First-principles data

Q: What does r2SCAN+D3(BJ)-ATM give for InAlS3 in Cmc21?
A: The effective mass of electrons is 0.37 m_0.

Q: What does vdW-DF give for hafnium substituting for yttrium (next to 6 S) in monoclinic Y6Se2S3 in C2/m, no. 12 (1 in every 18 substituted) (remark: doubtful: it includes the strain energy of another functional's geometry)?
A: The substitution energy is 2.20 eV.

Task: estimate the GGA-PBEsol result for the (10-11) hexagonal FePt3 surface in P6_3/mmc, no. 194 (9.7 Å thick).
Answer: calculated band gap E_g 0.00 eV

Task: estimate the N12 result for orthorhombic LaRuIn4 in Pmma, no. 51 (remark: doubtful: it includes the strain energy of another functional's geometry).
Answer: formation energy per atom -0.39 eV atom⁻¹

Task: estimate the GGA-PBEsol result for the (11-20) trigonal NiPtBi2 surface in P-3m1, no. 164 (6.4 Å thick).
Answer: WF 4.50 eV

Q: What does r²SCAN give for orthorhombic Hf6MnVN2 in Amm2, no. 38?
A: The calculated band gap E_g is 0.00 eV.

Task: estimate the PBE0@PBE result for the (11-20) anti-CdCl2-type cesium oxide surface in R-3m, no. 166 (8.3 Å thick).
Answer: calculated band gap E_g 2.71 eV
Measurements on bulk Cs2O (R-3m) find a band gap of 2.0 eV (approximate).

Task: estimate the GAM result for a neutral Sb vacancy in BaNi2SnSb in P4/nmm (30-atom cell, from the pure elements) (remark: doubtful: it includes the strain energy of another functional's geometry).
Answer: energy of formation 1.81 eV

Q: What does DFT-LDA give for orthorhombic Ru4AlGe5 in Amm2, no. 38 (remark: doubtful: it includes the strain energy of another functional's geometry)?
A: The Ru2Al3–Ru2Ge3 mixing energy (I4/mmm endmembers as reference) is -11.89 meV atom⁻¹.

Task: estimate the optPBE-vdW result for trigonal Ti3Ta3V2C4 in P3m1, no. 156.
Answer: DOS within ~0.4 eV of E_F 0.715 states/eV per atom, spin polarization near the Fermi level 13.83 % and highest spin moment of any atom 1.370 Bohr magnetons

Q: What does optB88-vdW give for tetragonal SrCuGa6 in P4/mmm, no. 123?
A: The DOS within ~0.4 eV of E_F is 0.257 states/eV per atom.

Q: What does HSE give for selenium substituting for sulfur (next to 2 Hf and 1 Zr) in a sheet of ordered Hf0.75Zr0.25S2 (1 in every 24 substituted)?
A: The VBM depth below vacuum is 6.99 eV.

Task: estimate the HSE result for the (010) monoclinic Ag2HgGeSe3Te surface in Cm, no. 8 (8.4 Å thick).
Answer: VBM depth below vacuum 6.22 eV

Task: estimate the DD-RSH-CAM result for a neutral aluminum antisite on the sodium site in orthorhombic NaAlP2S6 in Fdd2, no. 43 (40-site supercell) (remark: doubtful).
Answer: calculated max. energy gap near E_F 2.492 eV

Q: What does MS0 give for a neutral oxygen-site vacancy (site 3 of 3) in monoclinic BaCrSeO6 in C2, no. 5 (27-atom cell, chemical potentials of the pure elements) (remark: doubtful: it includes the strain energy of another functional's geometry)?
A: The energy of formation is 2.20 eV.

Task: estimate the r2SCAN+SOC result for the (111) cubic Y3Al surface in Pm-3m, no. 221 (10.9 Å thick) (remark: doubtful: it includes the strain energy of another functional's geometry).
Answer: surface energy 1.06 J m⁻²